First-principles data

Rh(CH3C(O)CHC(CH2)O)(acac)2 adsorbed on Rh(111) precovered with 23.5 B per nm², 1.57 nm² cell, acac: acetylacetonate by r²SCAN+rVV10//rev-vdW-DF2 (remark: the same calculation in rev-vdW-DF2 missed its lab check on clean surfaces; the surface itself rearranges; the layer rearranges into a lower form than its reference; the search may have missed a lower arrangement of the layer; the slab's lower magnetic state isn't used) => ΔΔE_ads vs. clean surface (positive = weaker binding) -0.03 eV
Mo(CH2CHCHCH2)3 on CO/Mo(110) at a precoverage of 9.1 CO/nm², 1.75 nm² cell by r²SCAN+rVV10//rev-vdW-DF2 (remark: the same calculation in rev-vdW-DF2 missed its lab check on clean surfaces; the program warned about an electronic state; includes a transfer of charge that depends on the cell, and is probably overstated; an adsorbed state may be short-lived; it binds differently on the clean surface) => ΔΔE_ads vs. clean surface (positive = weaker binding) 6.16 eV
SiH3CH3 coadsorbed with a pre-existing acetylacetonate adlayer (2.6 acac per nm²) on a Co/Si-terminated CoSi(100) slab, 1.56 nm² cell, acac: acetylacetonate by r²SCAN+rVV10//rev-vdW-DF2 (remark: the same calculation in rev-vdW-DF2 missed its lab check on clean surfaces; it may split as it lands; the slab's lower magnetic state isn't used; the clean surface's cell may differ in width; it binds differently on the clean surface) => ΔΔE_ads vs. clean surface (positive = weaker binding) 1.11 eV
CH3CHI adsorbed on Ru(0001) precovered with 1.3 PhEt per nm², 1.59 nm² cell, PhEt: ethylbenzene by optB88-vdW//rev-vdW-DF2 (remark: the same calculation in rev-vdW-DF2 missed its lab check on clean surfaces; an adsorbed state may be short-lived; the clean surface's cell may differ in width) => ΔΔE_ads vs. clean surface (positive = weaker binding) -0.08 eV
CH2CCH2 adsorbed on Ir(111) precovered with 6.2 CH3C per nm², 1.61 nm² cell by RPBE//rev-vdW-DF2 (remark: the same calculation in rev-vdW-DF2 missed its lab check on clean surfaces; the clean surface's cell may differ in width) => ΔΔE_ads vs. clean surface (positive = weaker binding) 1.40 eV
Al(C2H5)3 adsorbed on Al-terminated RuAl(100) with 3.1 Cp groups per nm² adsorbed beforehand, 1.61 nm² cell by rev-vdW-DF2 (remark: this method missed its lab check on clean surfaces; the clean surface's cell may differ in width; it binds differently on the clean surface) => ΔΔE_ads vs. clean surface (positive = weaker binding) 0.82 eV
Ni(CO)4 adsorbed on Ni-terminated δ-Ni2Si(100) (axes b < a < c) precovered with 4.8 I per nm², 1.05 nm² cell by r²SCAN+rVV10//rev-vdW-DF2 (remark: the same calculation in rev-vdW-DF2 missed its lab check on clean surfaces; the layer rearranges into a higher form than its reference, and a lower one may exist; it may split as it lands; an adsorbed state may be short-lived) => ΔΔE_ads vs. clean surface (positive = weaker binding) -0.19 eV